DFT results

crystal  space group  method  result
La$_5$NbN$_6$  C2/m  r²SCAN  mean atoms-in-molecules (AIM) basin volume for La 19.8 Å3; mean atoms-in-molecules (AIM) basin volume for Nb 11.3 Å3; mean atoms-in-molecules (AIM) basin volume for N 14.7 Å3
Mg$_4$N$_2$S  Cmcm  HSE06  computed smallest direct gap 2.60 eV; computed band gap with SOC 2.46 eV
C$_7$H$_8$N$_2$OS$_2$  P$\bar{1}$  r2SCAN+rVV10  average QTAIM charge of C 0.22 e; average QTAIM charge of H 0.13 e; average QTAIM charge of O -1.15 e; average QTAIM charge of N -0.82 e; average QTAIM charge of S 0.10 e
AgCd$_3$PS$_6$  Cc  r2SCAN shifted to the HSE06 gap  computed onset energy in excess of the band gap E$_g$ 0.14 eV; photon energy at which the direct absorption coefficient reaches 10 μm⁻¹ 3.85 eV; optical absorption coefficient for vertical transitions at a wavelength of 589 nm 0.00 per μm; ideal solar conversion efficiency of a 0.5 micron thick PV cell without phonon-assisted absorption 8.2 %